anion dissociation (SiH₂FCl⁻ → SiHFCl⁻ + H, gas phase) | ωB97M-V//ωB97X-D3(BJ) (remark: not checked against measurements; the ion is at best metastable) | dissociation energy at 0 K: 1.63 eV
the gas-phase dissociation n-C6H14⁺ → CH3CH2CH2CH2CH2 + CH3⁺, parent molecule: hexane | ωB97M-V//ωB97X-D3(BJ) (remark: not checked against measurements) | dissociation energy at 0 K: 3.67 eV
the gas-phase dissociation CrO2(NH2)2⁻ → CrO2(NH2) + NH2⁻ | ωB97M-V//ωB97X-D3(BJ) (remark: not checked against measurements; unsure, as CCSD(T) disagrees; the double hybrid and the other functionals disagree) | dissociation energy at 0 K: 4.17 eV
gas-phase dissociation Mo(CNMe)⁻ → Mo⁻ + CNMe, CNMe: methyl isocyanide | ωB97M-V//ωB97X-D3(BJ) (remark: not checked against measurements; spin-contaminated) | dissociation energy at 0 K: 0.69 eV
gas-phase dissociation SeHMe⁻ (in loosely held pieces) → SeMe + H⁻ | ωB97M-V//ωB97X-D3(BJ) (remark: not checked against measurements; the ion is at best metastable) | dissociation energy at 0 K: 1.87 eV
dissociation of gas-phase PO₂Cl⁺ into POCl⁺ and O | ωB97M-V//ωB97X-D3(BJ) (remark: not checked against measurements) | dissociation energy at 0 K: 3.77 eV
gas-phase dissociation SiMe3(StBu)⁻ (in loosely held pieces) → SiMe2(StBu) + CH3⁻ | ωB97M-V//ωB97X-D3(BJ) (remark: not checked against measurements) | dissociation energy at 0 K: 3.90 eV
gas-phase dissociation GaMe2(NEt2)⁺ → GaMe2⁺ + NEt2 | ωB97M-V//ωB97X-D3(BJ) (remark: not checked against measurements) | dissociation energy at 0 K: 1.98 eV
gas-phase dissociation AsCl2(NEtMe)⁻ → AsCl2 + NEtMe⁻ | ωB97M-V//ωB97X-D3(BJ) (remark: not checked against measurements) | dissociation energy at 0 K: 3.28 eV
gas-phase dissociation SiF3(NMe2)⁺ → SiF2(NMe2)⁺ + F | ωB97M-V//ωB97X-D3(BJ) (remark: not checked against measurements) | dissociation energy at 0 K: 5.06 eV
gas-phase dissociation RhCp(PMe3)⁺ → Rh(PMe3)⁺ + Cp | ωB97M-V//ωB97X-D3(BJ) (remark: not checked against measurements) | dissociation energy at 0 K: 3.32 eV
the gas-phase dissociation WCl3Br⁻ → WCl2Br⁻ + Cl | ωB97M-V//ωB97X-D3(BJ) (remark: not checked against measurements) | dissociation energy at 0 K: 4.22 eV
dissociation of gaseous InCl(NH₃)⁺ into In(NH₃) and Cl⁺ | ωB97M-V//ωB97X-D3(BJ) (remark: not checked against measurements) | dissociation energy at 0 K: 9.43 eV
gas-phase dissociation C6H5I⁺ → C6H4I (SMILES Ic1[c]cccc1) + H⁺, parent molecule: iodobenzene | ωB97M-V//ωB97X-D3(BJ) (remark: not checked against measurements) | dissociation energy at 0 K: 9.66 eV
fragmentation of gaseous ICl⁺ to I⁺ and neutral Cl | ωB97M-V//ωB97X-D3(BJ) (remark: not checked against measurements) | dissociation energy at 0 K: 2.41 eV
the gas-phase dissociation NbOF2⁻ → NbF2⁻ + O | ωB97M-V//ωB97X-D3(BJ) (remark: not checked against measurements) | dissociation energy at 0 K: 7.62 eV
the gas-phase dissociation In(SiMe3)Cl2⁺ → InCl2⁺ + SiMe3 | ωB97M-V//ωB97X-D3(BJ) (remark: not checked against measurements) | dissociation energy at 0 K: 2.33 eV
the gas-phase dissociation SiCl2(NCO)⁺ → SiCl(NCO) + Cl⁺ | ωB97M-V//ωB97X-D3(BJ) (remark: not checked against measurements) | dissociation energy at 0 K: 8.22 eV
gas-phase dissociation InMe2(OMe)⁻ → InMe(OMe) + CH3⁻ | ωB97M-V//ωB97X-D3(BJ) (remark: not checked against measurements) | dissociation energy at 0 K: 3.11 eV
the gas-phase dissociation HOI⁻ → IO + H⁻ | ωB97M-V//ωB97X-D3(BJ) (remark: not checked against measurements) | dissociation energy at 0 K: 5.01 eV
the gas-phase dissociation AlH(NHtBu)⁺ → Al(NHtBu) + H⁺ | ωB97M-V//ωB97X-D3(BJ) (remark: not checked against measurements) | dissociation energy at 0 K: 9.04 eV
gas-phase dissociation SiMe2F⁺ → SiMeF + CH3⁺ | ωB97M-V//ωB97X-D3(BJ) (remark: not checked against measurements) | dissociation energy at 0 K: 5.35 eV
the gas-phase dissociation MgClI⁻ → MgI⁻ + Cl | ωB97M-V//ωB97X-D3(BJ) (remark: not checked against measurements) | dissociation energy at 0 K: 4.04 eV
gas-phase dissociation GeH2(iBu)⁻ → GeH(iBu)⁻ + H | ωB97M-V//ωB97X-D3(BJ) (remark: not checked against measurements) | dissociation energy at 0 K: 3.02 eV
gas-phase dissociation SiMe(NCO)⁻ → SiMe + NCO⁻ | ωB97M-V//ωB97X-D3(BJ) (remark: not checked against measurements) | dissociation energy at 0 K: 2.14 eV
dissociation of gaseous CHFCl⁺ into CFCl and H⁺ | ωB97M-V//ωB97X-D3(BJ) (remark: not checked against measurements) | dissociation energy at 0 K: 8.28 eV
the gas-phase dissociation ZrF4(OMe2)⁻ → ZrF4⁻ + Me2O | ωB97M-V//ωB97X-D3(BJ) (remark: not checked against measurements; the ion is at best metastable; a dipole-bound anion wouldn't show in this basis) | dissociation energy at 0 K: 0.24 eV
the gas-phase dissociation CrO2Br2⁺ (rearranged) → CrOBr2 + O⁺ | ωB97M-V//ωB97X-D3(BJ) (remark: not checked against measurements; unsure, as CCSD(T) disagrees; the double hybrid and the other functionals disagree) | dissociation energy at 0 K: 6.56 eV
gas-phase dissociation SiMe(OSiH3)⁻ → Si(OSiH3) + CH3⁻ | ωB97M-V//ωB97X-D3(BJ) (remark: not checked against measurements) | dissociation energy at 0 K: 3.44 eV
dissociation of gas-phase TeF₅⁺ into TeF₄⁺ and F | ωB97M-V//ωB97X-D3(BJ) (remark: not checked against measurements) | dissociation energy at 0 K: 3.11 eV
the gas-phase dissociation ZnCpCl⁻ (rearranged) → ZnCp⁻ + Cl | ωB97M-V//ωB97X-D3(BJ) (remark: not checked against measurements) | dissociation energy at 0 K: 3.19 eV
dissociation of gas-phase MoO₂Cl₂(OH₂)⁺ into MoOCl₂(OH₂)⁺ and O | ωB97M-V//ωB97X-D3(BJ) (remark: not checked against measurements) | dissociation energy at 0 K: 2.98 eV